Compound	Method	Remark	Result
single O atom adsorbed on graphene	rev-vdW-DF2	the same calculation in r2SCAN+rVV10 missed its lab check on barriers	hopping diffusion barrier in the easiest direction 0.708 eV
isolated Ir_ad on Cu(111) (biaxial tension, ε = 1.5%)	r²SCAN+rVV10	not checked against measurements; functionals disagree on its spin	hopping diffusion barrier in the easiest direction 0.020 eV
single ruthenium adatom on Ta(110) whose surface layer is a quarter Au	DFT (PBEsol)	not checked against measurements; the added element's arrangement is assumed	hopping diffusion barrier in the easiest direction 1.278 eV; barrier for exchange with a surface atom 0.837 eV
single copper adatom on Mo(110) whose surface layer is a quarter Sb	DFT (PBEsol)	not checked against measurements; the added element's arrangement is assumed	hopping diffusion barrier in the easiest direction 0.680 eV; barrier for exchange with a surface atom 0.721 eV
single Ru adatom on Ru(0001) under 3% biaxial tensile strain	RPBE	not checked against measurements	hopping diffusion barrier in the easiest direction 0.598 eV
lone Cu ad-atom on Co(0001)	r²SCAN+rVV10	this method missed its lab check on barriers	hopping diffusion barrier in the easiest direction 0.064 eV
a single Ni adatom on bare θ-TaN(0001), ending in Ta	RPBE	the same calculation in r2SCAN+rVV10 missed its lab check on barriers	hopping diffusion barrier in the easiest direction 0.308 eV
single copper adatom on W(110) whose surface layer is a quarter Ga	r²SCAN+rVV10	not checked against measurements; the added element's arrangement is assumed	hopping diffusion barrier in the easiest direction 0.524 eV; barrier for exchange with a surface atom 0.839 eV
single Au adatom on Au(111) under 3% biaxial compressive strain	r²SCAN+rVV10	not checked against measurements	hopping diffusion barrier in the easiest direction 0.061 eV
lone Mo ad-atom on Pd(111)	r²SCAN+rVV10	this method missed its lab check on barriers; functionals disagree on its spin; the slab's magnetism may be an artefact	hopping diffusion barrier in the easiest direction 0.079 eV
single N atom adsorbed on monolayer MoS2	DFT (PBEsol)	the same calculation in r2SCAN+rVV10 missed its lab check on barriers; the adatom is metastable, as it's lower once it enters or rearranges the surface	hopping diffusion barrier in the easiest direction 0.823 eV
single Cu atom adsorbed on the pristine β-Si3N4(0001) surface	DFT (PBEsol)	the same calculation in r2SCAN+rVV10 missed its lab check on barriers; the surface is metastable, as it has a lower form	hopping diffusion barrier in the easiest direction 0.723 eV
isolated Ir_ad on Rh(111) (biaxial tension, ε = 1.5%)	RPBE	not checked against measurements; functionals disagree on its spin	hopping diffusion barrier in the easiest direction 0.260 eV
isolated Al adatom on the clean (001) surface of tetragonal β-Mo2N-type W2N	RPBE	the same calculation in r2SCAN+rVV10 missed its lab check on barriers; the surface is metastable, as it has a lower form	hopping diffusion barrier in the easiest direction 0.944 eV
single Fe atom adsorbed on clean TiN(100)	RPBE	the same calculation in r2SCAN+rVV10 missed its lab check on barriers; the program warned about an electronic state	hopping diffusion barrier in the easiest direction 0.409 eV
single Cu adatom on 4H-SiC(0001), with one H on each top Si atom	HSE06//r²SCAN+rVV10	the same calculation in r2SCAN+rVV10 missed its lab check on barriers	hopping diffusion barrier in the easiest direction 0.018 eV
lone Co ad-atom on Ir(111)	RPBE	the same calculation in r2SCAN+rVV10 missed its lab check on barriers	hopping diffusion barrier in the easiest direction 0.217 eV